Formula; Space group; System; Theory; Result
Sc3ZnAl3Ge2 (11-20); P-62m, #189; terminated by a half layer of Al, with ZnGe2 beneath and, on the other side, terminated by a half layer of Al, with Al beneath; r2SCAN; "mean surface energy 1.32 J/m²; mean tensile surface stress averaged over directions 1.0 N/m"
SrAg2Sn2 (101); I4/mmm, #139; Ag-terminated, with Sn beneath and, on the other side, Sr-terminated, with Ag beneath; r2SCAN; "mean surface energy 0.77 J/m²; mean tensile surface stress averaged over directions 0.5 N/m"
Hf4TaC5 (0001); R-3m, #166; Hf-terminated, with C, Hf, C, Hf, C and Hf beneath and, on the other side, C-terminated, with Ta beneath; r2SCAN; "mean surface energy 4.89 J/m²; mean tensile surface stress averaged over directions -2.0 N/m"
Fe3AlSi2 (100); P4/mmm, #123; terminated by 3 Fe, with AlSi2 beneath and, on the other side, AlSi2-terminated, with 3 Fe beneath; r2SCAN; "mean surface energy 3.47 J/m²; mean tensile surface stress averaged over directions 2.4 N/m"
Ca5Cu6O12; P2/c; (001) surface, ending in Cu over O and Ca and, on the other side, ending in O over Ca; r2SCAN; "mean surface energy 1.38 J/m²; mean tensile surface stress averaged over directions 0.2 N/m"
NdCu4Al8; I4/mmm; (100) surface, ending in half a plane of Al over Al and 4 Cu and, on the other side, ending in half a plane of Al over NdAl4; r2SCAN; "mean surface energy 1.18 J/m²; mean tensile surface stress averaged over directions 2.2 N/m"
HfZr5N5 (001); C2/m, #12; Zr-terminated, with ZrN beneath and, on the other side, ZrN-terminated, with ZrN and HfN beneath; r2SCAN; "mean surface energy 2.30 J/m²; mean tensile surface stress averaged over directions 1.4 N/m"
MgZnS2; Pna21; (110) surface, ending in MgS over ZnS and, on the other side, ending in MgS over MgS; r2SCAN; "mean surface energy 0.61 J/m²; mean tensile surface stress averaged over directions 0.1 N/m"
YRh5; P6/mmm; (10-11) surface, ending in half a plane of Rh over Rh and Rh and, on the other side, ending in half a plane of Rh over YRh2; r2SCAN; "mean surface energy 1.99 J/m²; mean tensile surface stress averaged over directions 1.8 N/m"
K3OCl (010); Pnma, #62; KCl-terminated, with K beneath and, on the other side, K-terminated, with O beneath; r2SCAN+rVV10; "mean surface energy 0.32 J/m²; empty surface states below conduction bottom 0.29 eV; mean tensile surface stress averaged over directions 0.3 N/m"
Y-123 (Ba2YCu3O7); -; (100)-oriented surface, Ba2YO2-terminated, with Cu3O5 beneath and, on the other side, Cu3O5-terminated, with Ba2YO2 beneath; r2SCAN; "mean surface energy 1.43 J/m²; mean tensile surface stress averaged over directions 1.7 N/m"
BaZn2Sn2 (001); P4/nmm, #129; Ba-terminated, with Sn beneath and, on the other side, Zn-terminated, with 2 Sn beneath; r2SCAN; "mean surface energy 0.77 J/m²; mean tensile surface stress averaged over directions -0.5 N/m"
Ta3Ge; I-4; (101) surface, ending in Ta over Ta and Ta and, on the other side, ending in Ge over Ge, Ta and Ta; r2SCAN; "mean surface energy 2.55 J/m²; mean tensile surface stress averaged over directions 3.4 N/m"
Nb5Mn4P4 (110); I4/m, #87; Mn-terminated, with Mn beneath and, on the other side, NbMnP-terminated, with P beneath; r2SCAN; "mean surface energy 1.90 J/m²; mean tensile surface stress averaged over directions 1.1 N/m"
Pd2Ag (001); I4/mmm, #139; Ag-terminated, with Pd beneath and, on the other side, Pd-terminated, with Pd beneath; r2SCAN; "mean surface energy 1.44 J/m²; mean tensile surface stress averaged over directions 1.4 N/m"
YScAl4 (111); F-43m, #216; terminated by 3 Al, with Sc beneath and, on the other side, Y-terminated, with Al beneath; r2SCAN; "mean surface energy 1.40 J/m²; mean tensile surface stress averaged over directions 2.0 N/m"